Relaxed structures from a DFT study of H2O adsorbed on Mo(110) precovered with 1.1 PhMe per nm²

They can include metastable forms and reference structures, such as a clean host or a free molecule. Learned potentials proposed many of the starting structures, and made any amorphous part.

A slab (C14H18Mo100O), relaxed in rev-vdW-DF2 with the first 50 atoms held:
133
Lattice="13.6343 0 0 -4.5448 12.8545 0 0 0 25" pbc="T T F"
Mo 0 0 6
Mo 2.727 0 6
Mo 5.454 0 6
Mo 8.181 0 6
Mo 10.907 0 6
Mo -0.909 2.571 6
Mo 1.818 2.571 6
Mo 4.545 2.571 6
Mo 7.272 2.571 6
Mo 9.998 2.571 6
Mo -1.818 5.142 6
Mo 0.909 5.142 6
Mo 3.636 5.142 6
Mo 6.363 5.142 6
Mo 9.089 5.142 6
Mo -2.727 7.713 6
Mo 0 7.713 6
Mo 2.727 7.713 6
Mo 5.454 7.713 6
Mo 8.181 7.713 6
Mo -3.636 10.284 6
Mo -0.909 10.284 6
Mo 1.818 10.284 6
Mo 4.545 10.284 6
Mo 7.272 10.284 6
Mo 0.909 1.286 8.226
Mo 3.636 1.286 8.226
Mo 6.363 1.286 8.226
Mo 9.089 1.286 8.226
Mo 11.816 1.286 8.226
Mo 0 3.856 8.226
Mo 2.727 3.856 8.226
Mo 5.454 3.856 8.226
Mo 8.181 3.856 8.226
Mo 10.907 3.856 8.226
Mo -0.909 6.427 8.226
Mo 1.818 6.427 8.226
Mo 4.545 6.427 8.226
Mo 7.272 6.427 8.226
Mo 9.999 6.427 8.226
Mo -1.818 8.998 8.226
Mo 0.909 8.998 8.226
Mo 3.636 8.998 8.226
Mo 6.363 8.998 8.226
Mo 9.089 8.998 8.226
Mo -2.727 11.569 8.226
Mo 0 11.569 8.226
Mo 2.727 11.569 8.226
Mo 5.454 11.569 8.226
Mo 8.181 11.569 8.226
Mo 13.615 0 10.449
Mo 12.726 2.566 10.437
Mo 0.908 5.142 10.433
Mo 6.364 5.135 10.441
Mo 9.087 5.147 10.441
Mo 2.727 7.718 10.438
Mo 10.903 7.715 10.447
Mo -3.628 10.288 10.444
Mo 1.839 10.283 10.449
Mo 6.356 12.844 10.45
Mo 0.903 12.852 10.445
Mo 2.707 0.013 10.458
Mo 8.175 0.004 10.468
Mo 1.812 2.593 10.456
Mo 4.549 2.565 10.451
Mo 7.274 2.571 10.453
Mo 10.005 2.569 10.469
Mo -1.811 5.141 10.476
Mo 3.629 5.144 10.476
Mo 0.004 7.692 10.455
Mo 5.444 7.719 10.475
Mo 8.168 7.718 10.454
Mo -0.887 10.271 10.458
Mo 4.561 10.287 10.457
Mo 7.275 10.282 10.473
Mo 3.67 1.269 12.585
Mo 6.361 1.293 12.612
Mo 9.071 1.29 12.589
Mo 2.755 3.815 12.585
Mo 5.464 3.85 12.603
Mo 8.178 3.85 12.608
Mo 10.852 3.907 12.611
Mo 4.591 6.376 12.611
Mo 7.279 6.406 12.573
Mo 9.983 6.433 12.612
Mo -0.941 6.467 12.584
Mo -1.844 9.015 12.589
Mo 9.118 8.998 12.578
Mo -2.715 11.555 12.584
Mo -0.01 11.589 12.584
Mo 2.706 11.581 12.582
Mo 5.457 11.58 12.573
Mo 8.213 11.574 12.59
Mo 0.933 1.262 12.743
Mo 11.83 1.294 12.68
Mo -0.001 3.839 12.657
Mo 1.814 6.444 12.653
Mo 0.879 9.022 12.735
Mo 3.615 8.989 12.685
Mo 6.366 9.015 12.668
C 12.08 3.086 14.614
C 3.362 7.218 14.614
C 13.091 0.836 14.831
C 0.905 2.852 14.791
C -0.253 3.706 14.84
C 2.065 6.584 14.835
C 0.9 7.428 14.782
C 2.327 9.457 14.836
C 0.81 1.392 14.918
C 11.914 1.658 14.86
H 11.202 3.718 14.882
H 4.245 6.595 14.886
C 3.511 8.647 14.864
C 0.981 8.889 14.912
O 6.709 8.939 15.011
H 7.351 9.687 15.047
H 1.862 3.279 15.127
H -0.055 6.991 15.114
H 7.264 8.129 15.091
H 2.421 10.495 15.182
H 8.444 12.653 15.179
H 11.003 1.288 15.334
H -0.193 4.68 15.33
H 2.014 5.611 15.328
H 4.421 9.027 15.329
H 2.845 1.038 15.582
H -1.064 9.224 15.557
H -0.039 10.676 15.6
H -2.736 12.448 15.604
C 1.822 0.681 15.787
C -0.046 9.587 15.775
H 0.162 9.409 16.848
H 1.605 0.855 16.859

A slab (C14H18Mo100O), relaxed in rev-vdW-DF2 with the first 50 atoms held:
133
Lattice="13.6343 0 0 -4.5448 12.8545 0 0 0 25" pbc="T T F"
Mo 0 0 6
Mo 2.727 0 6
Mo 5.454 0 6
Mo 8.181 0 6
Mo 10.907 0 6
Mo -0.909 2.571 6
Mo 1.818 2.571 6
Mo 4.545 2.571 6
Mo 7.272 2.571 6
Mo 9.998 2.571 6
Mo -1.818 5.142 6
Mo 0.909 5.142 6
Mo 3.636 5.142 6
Mo 6.363 5.142 6
Mo 9.089 5.142 6
Mo -2.727 7.713 6
Mo 0 7.713 6
Mo 2.727 7.713 6
Mo 5.454 7.713 6
Mo 8.181 7.713 6
Mo -3.636 10.284 6
Mo -0.909 10.284 6
Mo 1.818 10.284 6
Mo 4.545 10.284 6
Mo 7.272 10.284 6
Mo 0.909 1.286 8.226
Mo 3.636 1.286 8.226
Mo 6.363 1.286 8.226
Mo 9.089 1.286 8.226
Mo 11.816 1.286 8.226
Mo 0 3.856 8.226
Mo 2.727 3.856 8.226
Mo 5.454 3.856 8.226
Mo 8.181 3.856 8.226
Mo 10.907 3.856 8.226
Mo -0.909 6.427 8.226
Mo 1.818 6.427 8.226
Mo 4.545 6.427 8.226
Mo 7.272 6.427 8.226
Mo 9.999 6.427 8.226
Mo -1.818 8.998 8.226
Mo 0.909 8.998 8.226
Mo 3.636 8.998 8.226
Mo 6.363 8.998 8.226
Mo 9.089 8.998 8.226
Mo -2.727 11.569 8.226
Mo 0 11.569 8.226
Mo 2.727 11.569 8.226
Mo 5.454 11.569 8.226
Mo 8.181 11.569 8.226
Mo 13.615 0 10.449
Mo 12.726 2.566 10.437
Mo 0.908 5.142 10.433
Mo 6.364 5.135 10.441
Mo 9.088 5.146 10.441
Mo 2.726 7.717 10.438
Mo 10.903 7.715 10.448
Mo -3.628 10.288 10.444
Mo 1.839 10.283 10.449
Mo 6.356 12.844 10.45
Mo 0.903 12.852 10.445
Mo 2.707 0.013 10.458
Mo 8.174 0.004 10.468
Mo 1.812 2.593 10.456
Mo 4.549 2.564 10.451
Mo 7.274 2.571 10.453
Mo 10.005 2.569 10.469
Mo -1.811 5.141 10.476
Mo 3.629 5.144 10.477
Mo 0.004 7.692 10.454
Mo 5.444 7.719 10.475
Mo 8.169 7.718 10.454
Mo -0.887 10.271 10.457
Mo 4.561 10.287 10.457
Mo 7.275 10.282 10.473
Mo 3.669 1.27 12.585
Mo 6.36 1.293 12.612
Mo 9.071 1.29 12.589
Mo 2.755 3.816 12.585
Mo 8.178 3.85 12.608
Mo 5.464 3.85 12.603
Mo 10.852 3.907 12.611
Mo 4.591 6.377 12.611
Mo 7.279 6.405 12.572
Mo 9.982 6.433 12.612
Mo -0.942 6.466 12.583
Mo -1.843 9.015 12.59
Mo 9.119 8.997 12.578
Mo -2.715 11.555 12.583
Mo -0.011 11.589 12.583
Mo 2.706 11.581 12.582
Mo 5.457 11.58 12.573
Mo 8.213 11.574 12.59
Mo 0.933 1.262 12.742
Mo 11.829 1.294 12.68
Mo 0 3.839 12.657
Mo 1.813 6.444 12.654
Mo 0.879 9.022 12.734
Mo 3.615 8.988 12.685
Mo 6.366 9.015 12.668
C 12.079 3.084 14.615
C 3.363 7.222 14.615
C 13.09 0.834 14.829
C 0.904 2.851 14.793
C -0.254 3.705 14.84
C 2.066 6.589 14.836
C 0.901 7.434 14.786
C 2.33 9.463 14.833
C 0.809 1.392 14.917
C 11.913 1.657 14.861
H 11.201 3.716 14.882
H 4.246 6.598 14.887
C 3.513 8.651 14.864
C 0.983 8.895 14.911
O 6.713 8.934 15.01
H 7.369 9.669 15.045
H 1.861 3.279 15.13
H -0.053 7 15.12
H 7.253 8.114 15.087
H 2.425 10.501 15.177
H 8.444 12.652 15.177
H 11.002 1.286 15.335
H -0.195 4.68 15.328
H 2.014 5.616 15.33
H 4.424 9.031 15.328
H 2.845 1.037 15.579
H -1.062 9.236 15.553
H -0.034 10.686 15.589
H -2.735 12.447 15.598
C 1.822 0.679 15.785
C -0.042 9.598 15.771
H 0.163 9.426 16.845
H 1.606 0.85 16.857

A slab (C14H18Mo100O), relaxed in rev-vdW-DF2 with the first 50 atoms held:
133
Lattice="13.6343 0 0 -4.5448 12.8545 0 0 0 25" pbc="T T F"
Mo 0 0 6
Mo 2.727 0 6
Mo 5.454 0 6
Mo 8.181 0 6
Mo 10.907 0 6
Mo -0.909 2.571 6
Mo 1.818 2.571 6
Mo 4.545 2.571 6
Mo 7.272 2.571 6
Mo 9.998 2.571 6
Mo -1.818 5.142 6
Mo 0.909 5.142 6
Mo 3.636 5.142 6
Mo 6.363 5.142 6
Mo 9.089 5.142 6
Mo -2.727 7.713 6
Mo 0 7.713 6
Mo 2.727 7.713 6
Mo 5.454 7.713 6
Mo 8.181 7.713 6
Mo -3.636 10.284 6
Mo -0.909 10.284 6
Mo 1.818 10.284 6
Mo 4.545 10.284 6
Mo 7.272 10.284 6
Mo 0.909 1.286 8.226
Mo 3.636 1.286 8.226
Mo 6.363 1.286 8.226
Mo 9.089 1.286 8.226
Mo 11.816 1.286 8.226
Mo 0 3.856 8.226
Mo 2.727 3.856 8.226
Mo 5.454 3.856 8.226
Mo 8.181 3.856 8.226
Mo 10.907 3.856 8.226
Mo -0.909 6.427 8.226
Mo 1.818 6.427 8.226
Mo 4.545 6.427 8.226
Mo 7.272 6.427 8.226
Mo 9.999 6.427 8.226
Mo -1.818 8.998 8.226
Mo 0.909 8.998 8.226
Mo 3.636 8.998 8.226
Mo 6.363 8.998 8.226
Mo 9.089 8.998 8.226
Mo -2.727 11.569 8.226
Mo 0 11.569 8.226
Mo 2.727 11.569 8.226
Mo 5.454 11.569 8.226
Mo 8.181 11.569 8.226
Mo 12.723 2.566 10.438
Mo 0.909 5.143 10.431
Mo 6.364 5.137 10.447
Mo 9.087 5.147 10.443
Mo 2.725 7.717 10.436
Mo -3.629 10.287 10.445
Mo 4.55 10.296 10.449
Mo 0.902 12.849 10.445
Mo 6.356 12.844 10.448
Mo 2.708 0.014 10.458
Mo 8.178 0.004 10.466
Mo 13.616 0.002 10.45
Mo 1.812 2.592 10.458
Mo 4.549 2.568 10.452
Mo 7.26 2.58 10.456
Mo 10.006 2.565 10.466
Mo -1.808 5.141 10.476
Mo 3.637 5.135 10.479
Mo 0.006 7.692 10.456
Mo 5.448 7.717 10.468
Mo 8.179 7.71 10.453
Mo 10.903 7.718 10.451
Mo -0.888 10.27 10.459
Mo 1.838 10.281 10.45
Mo 7.278 10.279 10.471
Mo 3.662 1.256 12.588
Mo 6.36 1.274 12.585
Mo 9.065 1.287 12.59
Mo 2.749 3.812 12.572
Mo 8.19 3.862 12.582
Mo 10.857 3.899 12.612
Mo 4.602 6.401 12.592
Mo 7.289 6.441 12.601
Mo 9.99 6.431 12.607
Mo -0.938 6.464 12.584
Mo -1.849 9.014 12.585
Mo 6.386 9 12.587
Mo 9.092 8.992 12.613
Mo -2.717 11.55 12.584
Mo -0.009 11.582 12.583
Mo 2.707 11.577 12.591
Mo 5.452 11.569 12.576
Mo 8.202 11.559 12.585
Mo 0.932 1.263 12.739
Mo 11.827 1.29 12.683
Mo 0 3.838 12.659
Mo 5.45 3.863 12.695
Mo 1.817 6.444 12.654
Mo 0.886 9.02 12.744
Mo 3.623 8.993 12.685
C 12.068 3.067 14.616
C 3.392 7.22 14.62
C 13.085 0.817 14.832
C 0.894 2.839 14.799
C -0.265 3.69 14.842
C 2.093 6.59 14.837
C 0.93 7.439 14.796
C 2.367 9.465 14.835
C 0.803 1.379 14.917
C 11.907 1.639 14.865
H 11.19 3.696 14.886
H 4.273 6.596 14.887
C 3.547 8.647 14.869
C 1.017 8.899 14.919
O 5.532 3.861 15.029
H 1.849 3.268 15.137
H -0.023 7.006 15.135
H 5.704 2.913 15.221
H 6.385 4.327 15.181
H 2.464 10.502 15.182
H 8.44 12.635 15.178
H 10.996 1.264 15.335
H -0.208 4.664 15.332
H 2.04 5.617 15.329
H 4.459 9.026 15.334
H 2.84 1.021 15.573
H -1.023 9.242 15.578
H 0.004 10.692 15.599
H -2.741 12.433 15.596
C 1.817 0.665 15.783
C -0.002 9.605 15.785
H 1.603 0.835 16.856
H 0.214 9.437 16.858

A slab (C14H18Mo100O), relaxed in rev-vdW-DF2 with the first 50 atoms held:
133
Lattice="13.6343 0 0 -4.5448 12.8545 0 0 0 25" pbc="T T F"
Mo 0 0 6
Mo 2.727 0 6
Mo 5.454 0 6
Mo 8.181 0 6
Mo 10.907 0 6
Mo -0.909 2.571 6
Mo 1.818 2.571 6
Mo 4.545 2.571 6
Mo 7.272 2.571 6
Mo 9.998 2.571 6
Mo -1.818 5.142 6
Mo 0.909 5.142 6
Mo 3.636 5.142 6
Mo 6.363 5.142 6
Mo 9.089 5.142 6
Mo -2.727 7.713 6
Mo 0 7.713 6
Mo 2.727 7.713 6
Mo 5.454 7.713 6
Mo 8.181 7.713 6
Mo -3.636 10.284 6
Mo -0.909 10.284 6
Mo 1.818 10.284 6
Mo 4.545 10.284 6
Mo 7.272 10.284 6
Mo 0.909 1.286 8.226
Mo 3.636 1.286 8.226
Mo 6.363 1.286 8.226
Mo 9.089 1.286 8.226
Mo 11.816 1.286 8.226
Mo 0 3.856 8.226
Mo 2.727 3.856 8.226
Mo 5.454 3.856 8.226
Mo 8.181 3.856 8.226
Mo 10.907 3.856 8.226
Mo -0.909 6.427 8.226
Mo 1.818 6.427 8.226
Mo 4.545 6.427 8.226
Mo 7.272 6.427 8.226
Mo 9.999 6.427 8.226
Mo -1.818 8.998 8.226
Mo 0.909 8.998 8.226
Mo 3.636 8.998 8.226
Mo 6.363 8.998 8.226
Mo 9.089 8.998 8.226
Mo -2.727 11.569 8.226
Mo 0 11.569 8.226
Mo 2.727 11.569 8.226
Mo 5.454 11.569 8.226
Mo 8.181 11.569 8.226
Mo 5.448 0.004 10.444
Mo 10.907 0 10.433
Mo 12.723 2.573 10.435
Mo -1.799 5.141 10.45
Mo 0.913 5.15 10.443
Mo 6.367 5.143 10.444
Mo 2.722 7.705 10.447
Mo 5.437 7.717 10.444
Mo 10.903 7.711 10.445
Mo 4.545 10.277 10.438
Mo -1.812 12.849 10.444
Mo 8.189 0 10.476
Mo 1.808 2.57 10.463
Mo 4.545 2.571 10.45
Mo 7.265 2.577 10.45
Mo 10.004 2.551 10.455
Mo 3.629 5.146 10.475
Mo 9.108 5.13 10.458
Mo 0.007 7.708 10.476
Mo 8.161 7.725 10.459
Mo -3.63 10.278 10.451
Mo -0.908 10.283 10.451
Mo 1.826 10.279 10.47
Mo 7.266 10.306 10.459
Mo 9.081 12.853 10.477
Mo 0.965 1.237 12.606
Mo 3.64 1.284 12.607
Mo 6.349 1.292 12.606
Mo 9.061 1.329 12.579
Mo 2.752 3.834 12.57
Mo 5.451 3.853 12.617
Mo 8.145 3.874 12.585
Mo -0.941 6.437 12.581
Mo 1.801 6.427 12.646
Mo 4.58 6.415 12.569
Mo 7.281 6.413 12.585
Mo 9.989 6.442 12.584
Mo -1.817 9.005 12.609
Mo 0.891 9.014 12.582
Mo 9.126 8.98 12.585
Mo 8.21 11.531 12.585
Mo -2.715 11.564 12.607
Mo -0.001 11.567 12.605
Mo 2.679 11.623 12.609
Mo 11.814 1.306 12.659
Mo -0.017 3.839 12.666
Mo 10.883 3.881 12.738
Mo 3.656 9.006 12.685
Mo 6.383 8.975 12.741
Mo 5.453 11.559 12.662
C -0.247 2.082 14.608
C 3.939 10.848 14.604
C 12.084 1.465 14.84
C 10.93 2.325 14.805
C -1.247 4.337 14.82
C 4.934 8.588 14.843
C 6.395 10.594 14.776
C 5.243 11.456 14.843
H 0.63 1.448 14.874
C -0.076 3.508 14.852
C 11.032 3.784 14.916
C 6.291 9.135 14.915
C 3.758 9.417 14.858
H 3.067 11.485 14.878
H 2.772 5.78 15.04
O 1.915 6.269 14.997
H 9.974 1.904 15.147
H 7.359 11.015 15.103
H -1.135 5.375 15.164
H 4.839 7.557 15.21
H 12.025 0.495 15.337
H 0.835 3.881 15.322
H 2.114 7.184 15.282
H 5.312 12.431 15.328
H 2.872 9.108 15.42
H 9 4.153 15.584
H 10.039 5.595 15.581
H 7.282 7.335 15.611
H 8.329 8.77 15.563
C 10.025 4.51 15.78
C 7.305 8.424 15.783
H 10.247 4.353 16.853
H 7.102 8.61 16.856
